DFT results

Q: What does r²SCAN on r²SCAN+rVV10 geometries give for the reaction Si-O + H2 → Si-H + H-O of one molecule with one Si-O bond in low-k organosilicate glass (SiCOH) with a 1:3 CH3:Si ratio (Si30C10O55H30 supercell) (mean over 3 typical bonds) (remark: barely checked against measurements; the glass is a bond-switching model; probably about 0.2 eV too low, to judge by coupled cluster on molecules)?
A: The E(TS) − E(free molecule) − E(empty glass) is 2.73 eV and the ΔE‡ relative to the molecule's lowest minimum beside the bond is 2.75 eV.

Q: What does r²SCAN on r²SCAN+rVV10 geometries give for a slab model of the monoclinic HfO2 (001) surface (P21/c, free-standing, 6 cation layers) (in-plane lattice relaxed, with areas as cut, bare) (remark: not checked against measurements)?
A: The surface energy per unit area (mean of both faces) is 1.57 J/m^2, the ΔE vs. bulk monoclinic (P21/c) is 430.8 meV per cation and the absolute vacuum-level difference between the two surfaces is 0.00 eV.

Task: estimate the ωB97M-V without VV10//ωB97X-D3(BJ) result for gaseous SiH(SiH3)2 (name: hydridobis(silyl)silicon) (remark: not checked against measurements).
Answer: mean static electronic polarizability ⟨α⟩ 14.4 Å3

Task: estimate the RPBE//rev-vdW-DF2 result for SiBrCl2 adsorbed on the Si-terminated C54 TiSi2(111) surface (remark: the same calculation in rev-vdW-DF2 missed its lab check).
Answer: formation energy relative to HCl(g), SiH4(g), HBr(g) and H2(g) -2.13 eV

Q: What does DFT (r2SCAN) give for Mn at the coincidence interface of Cu(111) with N-terminated TiN(111) (one solute atom per 0.66 nm², matched at 4:3 surface cells, rotated by 30°, TiN strained by -2.4% and -2.4%) (remark: not checked against measurements; an idealized interface, with no sites tried inside the TiN)?
A: The surface segregation energy, substitutional solute in bulk Cu to the Cu fracture surface, negative if bound is -0.13 eV.

Task: estimate the CCSD(T)//ωB97X-D3(BJ) result for gas-phase silyl group transfer between ZnCl2 and SiH2Cl2 producing Zn(SiHCl2)Cl and HCl (remark: not checked against measurements).
Answer: ΔH of reaction at 298 K 97.9 kJ mol⁻¹

Q: What does DFT (r2SCAN) give for gallium(III) nitride (GaN) (P6_3mc, No. 186) (wurtzite structure, in biaxial tension in (0001), equal strains in the plane, free along its normal)?
A: The biaxial elastic modulus M at small strain is 447 GPa.

Task: estimate the transition-state theory on HSE06-D3(BJ)//r²SCAN+rVV10 result for the reaction H* + H* → H2(g) (recombinative desorption) at two bonded surface atoms (Ga-H and N-H) on otherwise clean In0.25Ga0.75N(10-10) (1.39 nm² cell) (remark: r2SCAN+rVV10 missed its lab check on barriers; one random arrangement of the alloy).
Answer: log₁₀ of the first-order rate constant for barrier crossing at 700 °C, in s⁻¹ 1.2, log₁₀ of the first-order rate constant for barrier crossing at 900 °C, in s⁻¹ 3.3 and log₁₀ of the first-order rate constant for barrier crossing at 1100 °C, in s⁻¹ 4.8